First-principles data

crystal; method; d_min (film–substrate) [angstrom]; dipole-induced potential shift at the interface [eV]
VRh₃(110)/SrMg₂As₂(0001) stack; r2SCAN+rVV10; 2.46; 1.06
LuRh₂(110)/La₂Hf₂O₇(110) stack; r2SCAN+rVV10; 2.10; 1.20
Sm(0001)/ZrSe₃(001) stack; r2SCAN+rVV10; 2.71; -1.48
AuZn(110)/Dy₂O₃(110) stack; r2SCAN+rVV10; 1.99; 2.71